Computed values

When the reactant complex of the gas-phase protolysis Ru(Me-amd)2(CO)2 + H2O2 → Ru(Me-amd)(OOH)(CO)2 + HMe-amd (singlet; HMe-amd: N,N'-dimethylacetamidine, Me-amd: N,N'-dimethylacetamidinate) is calculated with ωB97X-D3(BJ), the S_rel (298 K, 1 bar, separated reactants as zero) is -154.0 J/(mol K) and the Hirshfeld charge of the first reactant fragment is 0.11 e. We ran r2SCAN on HSE06 geometries on Al on Si's site next to Al on Si's site in Si2N2O (Cmc21) (charge -1, spin 1/2, about C1 symmetry, nucleus: O with 2 Si at 1.62 to 1.63 Å, 2.71 Å from the atom with the most spin) (remark: in a test radical the isotropic part was over 25% off the all-electron value) and found that its ¹⁷O isotropic hyperfine coupling constant is -4.91 MHz and its uniaxial hyperfine constant b of the oxygen-17 nucleus (A∥ = a + 2b) is -5.26 MHz. We ran HSE06 hybrid DFT on Li on Al's site in alpha-Al2O3 (R-3c) (net spin 1 μB at charge +1 and 0 μB at charge 0) (remark: from an extrapolated curve; such barriers missed their lab check, and real ones can be far lower) and found that its classical barrier to hole trapping by the defect in charge state 0, from configuration-coordinate curves is 0.04 eV and its E_b (Marcus), hole capture, q = 0 is 0.06 eV. When Ni(CH3N(CH3)CH2CHN(CH3)CH3)Cl2 adsorbed on a (100)-oriented, aluminum-terminated NiAl substrate is calculated with r2SCAN+rVV10//rev-vdW-DF2 (remark: the same calculation in rev-vdW-DF2 missed its lab check; some starts fell apart, so it may be short-lived), the ΔE_form, energy zero set by solid Ni and CH4, NH3, HCl and H2 gases is 0.44 eV.